First-principles data

At the transition-state theory on r²SCAN+rVV10 level, the reaction [C11H19O2]* + Mo(CO)6 → [C11H19O2]Mo(CO)5* + CO at a full inhibitor layer of 2,2,6,6-tetramethyl-3,5-heptanedione (enol) (bound by Hthd + OH* → C11H19O2* + H2O; 1.8 per nm²) on OH-terminated amorphous Al2O3 (7.2 OH nm⁻²) (lateral cell area 1.11 nm², under 10 Pa of gas) (remark: not checked against measurements; one patch of a glass that a learned potential made; the slab has a lower form; with estimated vibrations) shows an Arrhenius activation energy referenced to the adsorbed state at 250 °C of 1.98 eV, a log10 of the forward prefactor in s⁻¹ at 250 °C, with the adsorbed state as the initial state of 12.3, a decadic logarithm of the rate coefficient in s⁻¹ for reaction out of the adsorbed state at 250 °C of -6.8, a log10(k_−1/s⁻¹) for the reverse step at 250 °C of 7.0 and a log10 of the fraction of impinging molecules that react at 250 °C of -20.4.

At the DFT-r2SCAN level, Si (Fd-3m) (in shear on (111) along [11-2], other stresses relaxed) shows a Si–Si distance for the most elongated Si–Si neighbor pair under 0% shear strain of 2.356 angstrom, a Si–Si distance for the most elongated Si–Si neighbor pair under 1.4% shear strain of 2.356 angstrom, a Si–Si distance for the most elongated Si–Si neighbor pair under 3.5% shear strain of 2.357 angstrom, a Si–Si distance for the most elongated Si–Si neighbor pair under 7% shear strain of 2.360 angstrom, a Si–Si distance for the most elongated Si–Si neighbor pair under 10.5% shear strain of 2.365 angstrom and a Si–Si distance for the most elongated Si–Si neighbor pair under 14% shear strain of 2.372 angstrom.

According to RPBE//rev-vdW-DF2, the elementary step cyclo[CH2CH2CHCHCH]* → CpH* + H* over Cu(111) has an E_a from the adsorbed reactant of 0.69 eV.

At the DFT-HSE06 level, Ag2 In1 Sc1 (Fm-3m) (r2SCAN-relaxed structure) shows a v_F (Fermi-surface average) of 7.70 ×10⁵ m/s.

At the ωB97M-V//ωB97X-D3(BJ) level, gaseous LaCl(SMe) (name: chloro(methanethiolato)lanthanum) (remark: not checked against measurements) shows an adiabatic ionisation potential (AIP) of 5.47 eV.

According to ωB97X-D3(BJ), gaseous SiHF3⁺ (doublet, cation of: trifluorosilane) has a Hirshfeld charge of the silicon atom of 0.93 e, a Hirshfeld charge of the hydrogen atom of 0.28 e, a net charge on each F atom from Hirshfeld population analysis of -0.07 e, a Hirshfeld spin population on the Si atom of 0.23, a Hirshfeld spin population on the H atom of 0.64 and a per-atom F Hirshfeld spin population of 0.04.

At the HSE06 ΔSCF level, the mean line of the regular O atoms inside the amorphous SiO2 in a stack of SiO2 on strain-free, (001)-oriented Si0.75Ge0.25 (remark: one small model of the interface; the alloy is an ordered stand-in) shows an oxygen 1s core-electron binding energy (ref. Si0.75Ge0.25 VBM, single-line experimental calibration) of 532.67 eV.

At the HSE06-D3(BJ)//r²SCAN+rVV10 level, the etch step (*O)SiF3 + CHF3(g) → *OCHF2 + SiF4(g) (CHF3 breaking the last Si-O back bond; once the site has reacted with 1 HF) on amorphous SiO2 with an areal fluorine density of 4.1 atoms/nm² (Si site with initial Si-F bond lengths of 1.56, 1.57 and 1.57 Å and Si-O of 1.61 Å, cleavage of the 1.61 Å bond, 1.45 nm² surface cell) (remark: one edge is a state of the slab's back; one patch of a glass that a learned potential made; one site of one small amorphous model; the surface is metastable, as it has a lower form) shows a vacuum-aligned lowest unoccupied level of the product slab, free of gaseous products of -2.32 eV.

According to scalar-relativistic r²SCAN, the As + Pb system (two neutral atoms in free space) (lowest state found, repulsive part of V(R), classical collision of moving As with stationary Pb, lab-frame projectile energy) (remark: not checked against measurements) has a nuclear stopping cross-section ε_n at an incident energy of 136 eV of 267 eV Å², a nuclear stopping cross-section ε_n at an incident energy of 408 eV of 521 eV Å², a nuclear stopping cross-section ε_n at an incident energy of 1362 eV of 997 eV Å² and a nuclear stopping cross-section ε_n at an incident energy of 4085 eV of 1640 eV Å².

At the HSE06 (partly with r²SCAN force constants) + T-matrix and Boltzmann transport level, a substitutional N dopant (NC) in cubic diamond (carbon) (defect charge -1, concentration 1e20 cm⁻³, carrier-phonon scattering not included) (remark: the same calculation in r2SCAN missed its lab check on dopants that give free carriers; from a small supercell, whose images affect the defect strongly) shows a lattice thermal conductivity κ_L at room temperature for a boundary mean free path of 20 nm of 68.0 W/(m K), a lattice thermal conductivity κ_L at room temperature for a boundary mean free path of 100 nm of 203 W/(m K) and a lattice thermal conductivity κ_L at room temperature for a boundary mean free path of 1000 nm of 481 W/(m K).

According to r²SCAN+rVV10, Hf0.5Zr0.5O2:(Al,Ta) in the polar Pca2₁ phase, on 12.5% and 12.5% of cation sites respectively (all stresses relaxed to zero, one SQS model Hf12Zr12Al4Ta4O64, homogeneous (not domain-wall) switching with polar and spacer layers swapped) has a volume per cation site (TS) of 34.15 Å^3 and a theoretical energy gap (at the transition state) of 4.33 eV.

According to PBE0-D3(BJ) on r²SCAN+rVV10 geometries, one NO molecule in organosilicate glass (SiCOH) with one methyl group to three Si (modelled as Si30C10O55H30) (remark: not checked against measurements; the glass is a bond-switching model; the search can miss sites where the gas takes an electron or reacts; in some cells the gas only turns or shifts at the saddle, or the top is approximate, as no saddle converged, or the barrier is only a lower bound for its path) has a 5-cell median of the bottleneck energy on the easiest permeation path through the glass, relative to the permeant in vacuum of 0.41 eV.